Simulation summary

When Li3AuH (Pm-3m) is calculated with anisotropic Eliashberg theory in PBEsol, the anisotropic Eliashberg T_c is 1.0 K.
When AuSn2 (Pa-3) is calculated with r2SCAN, from the optical spectrum, the intraband plasma energy ħω_p is 5.66 eV.
When LiGaAl (Cmcm) is calculated with DFT (r2SCAN), the solar absorptance α_s (flat surface) is 30 %, the plasmonic quality factor −ε_1/ε_2 at 250 nm is 2.72, the optical reflectance for 250 nm light is 81 % and the daylight transmittance at a film thickness of 10 nm is 11 %.
When Pd2InAl (P4/mmm) is calculated with DFT (r2SCAN), the spectral width of the hyperbolic region is 0.00 eV, the CIE 1976 a,b chroma is 4, the CIELAB L* is 72, the a* is 3, the color coordinate b* is -2 and the minimum plasma frequency over polarization directions is 6.86 eV.
We ran DFT (r2SCAN) on K2Si2O5 (potassium disilicate) (C2/c) and found that its E_f is -2.6 eV per atom. As measured, K2Si2O5 (monoclinic, Cc) has a formation enthalpy of -2508.7 kJ/mol (298 K).
When SrCu2Ga2 (I4/mmm) is calculated with phonons alone in r2SCAN, at 300 K, the electron mean free path λ at 300 K (r2SCAN) is 7.2 nm.
When LiMn3N (Pm-3m) is calculated with DFT (r2SCAN), the largest site-resolved magnetic moment is 3.24 μ_B, the magnetisation μ_0M is 0.00 T, the absolute spin polarisation at the Fermi level is 0.0 % and the lowest energy among non-FM spin configurations, referenced to FM is -38 meV per magnetic atom.
When SrPtZn (Pnma) is calculated with DFT (r2SCAN), the spectral width of the hyperbolic region is 0.00 eV, the CIE 1976 a,b chroma is 10, the CIELAB L* is 79, the a* is -7, the color coordinate b* is 7 and the minimum plasma frequency over polarization directions is 3.74 eV.